Calculated properties

Crystal, Symmetry, Method, Net moment [μB per atom]
Sr2TiSiO6, P-1, r2SCAN meta-GGA, 0.00
ordered Cs1.5Li0.5Sr3Si8, I-42d, r2SCAN meta-GGA, 0.00